Formula; Space group; System; Functional; Remark; Result
β-N4Si3; -; Sb(Si) center, -1 charge state, Sb relaxes to an interstitial-like position next to the vacated site; HSE06; its small supercell probably lowers the symmetry; "on-site force constant of Sb along the softest direction 17.0 eV/Å²; middle eigenvalue of the on-site force-constant matrix of Sb 20.8 eV/Å²; maximum principal value of the onsite force-constant tensor Φii of the antimony atom 32.0 eV/Å²"
GaN; -; Sb(Ga) center, charge-neutral; r²SCAN; -; "on-site force constant of Sb along the softest direction 17.1 eV/Å²; middle eigenvalue of the on-site force-constant matrix of Sb 17.6 eV/Å²; maximum principal value of the onsite force-constant tensor Φii of the antimony atom 17.6 eV/Å²"
cubic BN; -; Sb(B) center, charge-neutral; PBEsol; from a small supercell, whose images affect the defect strongly; "on-site force constant of Sb along the softest direction 32.9 eV/Å²; middle eigenvalue of the on-site force-constant matrix of Sb 49.4 eV/Å²; maximum principal value of the onsite force-constant tensor Φii of the antimony atom 49.4 eV/Å²"
MgO; -; Sb(Mg) center, q = +3; r²SCAN; -; diagonal element of the isotropic on-site force-constant matrix of Sb 43.0 eV/Å²
GaInO4Zn; R3m; Sb(Ga) center, ordered model, charge q = 0; r²SCAN; rough, as an atom is too loosely held to be harmonic; "on-site force constant of Sb along the softest direction 16.4 eV/Å²; middle eigenvalue of the on-site force-constant matrix of Sb 17.4 eV/Å²; maximum principal value of the onsite force-constant tensor Φii of the antimony atom 19.8 eV/Å²"
rutile GeO2; -; Sb(Ge) center, q = +1; r²SCAN; -; "on-site force constant of Sb along the softest direction 34.6 eV/Å²; middle eigenvalue of the on-site force-constant matrix of Sb 40.2 eV/Å²; maximum principal value of the onsite force-constant tensor Φii of the antimony atom 56.0 eV/Å²"